Calculated properties

crystal	space group	system	method	remark	result
SrIr₂SnSb	P4/nmm	(1 0 0) surface, 8.8 Å thick	PBEsol	-	theoretical band gap 0.00 eV
CV₂	P-3m1	substitutional indium on the vanadium site (In_V), 1 of 18 replaced	r2SCAN	-	density of states within about 0.4 eV of the Fermi energy 0.534 states/eV per atom
Ti₂Ru₃Ni₂Al₃	C2/m	-	PBEsol	without LO-TO splitting	top zone-centre optical mode 360 cm^-1
TiPd₂	I4/mmm	(0 0 1) surface, 4.3 Å thick	optB88-vdW	doubtful: it includes the strain energy of another functional's geometry	surface formation energy 1.85 J m⁻²